Neutral Pb on the Te site (next to 5 Pb and 1 Sn) in tetragonal SnPbTe₂ [P4/nmm] (32-atom supercell, elemental reference states) was studied in DFT (PBE) (remark: doubtful: it includes the strain energy of another functional's geometry), where its formation energy E_f equals 2.0 eV.
A neutral O vacancy (next to 1 Co, 2 Fe and 3 Li) in Li3FeCo2O6 [C2/m] (36-atom cell, from the pure elements) was studied in DFT (PBEsol), where its formation energy E_f equals 3.2 eV.
Within DFT (PBE), neutral interstitial H in orthorhombic TiAl₄ [Immm] (calculated in a cell of 35 atoms) is found to have a density of electronic states g(E) within roughly 0.4 eV on either side of the Fermi level of 0.624 states/eV per atom.
monoclinic ZnAg₅Sb₂ [C2] (distant dopant pair) was studied in DFT (PBEsol), where its shortest Zn···Zn pair distance d_min equals 4.167 Å.
Within DFT (r2SCAN), the (010) surface of MnP-type PdSi [Pnma] (5.2 Å film) is found to have an electron work function of 4.6 eV.
Within PET-OMat-S (machine-learned potential), the C54 titanium digermanide (0 0 1) surface [Fddd] (11.0 Å thick) is found to have a specific surface energy of 1.3 J/m2.
Within MACE-MPA-0 (machine-learned potential), a neutral Cu-site vacancy in tetragonal NaCuO [I4/mmm] (36-atom supercell, elemental reference states) is found to have a formation energy E_f of 0.7 eV.
O on the N site (site 1 of 4) in alpha-silicon nitride (1/16 substitution) was studied in DFT (PBEsol), where its total spin magnetic moment of the cell equals 1 μ_B and its maximum spin magnetic moment on a single atom equals 0.106 μ_B.
A neutral In-site vacancy in tetragonal ordered In₀.₅Ga₀.₅YN₂ [P4̄2m] (calculated in a cell of 32 atoms) was studied in DFT-LDA, where its total spin magnetic moment of the cell equals 3 μ_B and its maximum spin magnetic moment on a single atom equals 0.597 μ_B.
Within DFT (PBE), tetragonal Cs₄CaPbSn₂Br₁₂ [I4/mmm] (remark: doubtful: the cell and its end members may not have kept one structure) is found to have an alloy formation enthalpy from the P4/mmm parent compounds Cs₂PbSnBr₆ and Cs₂CaSnBr₆ of 1.795 meV per atom.
Within DFT (r2SCAN), the epsilon-hafnium dihydride (1 0 0) surface (8.7 Å thick) is found to have a density of electronic states g(E) within roughly 0.2 eV on either side of the Fermi level of 0.350 states/eV per atom.
Within PBE+D3(BJ), W2S3Se [P2/m] (remark: doubtful) is found to have an electron effective mass m* of 0.56 m_e.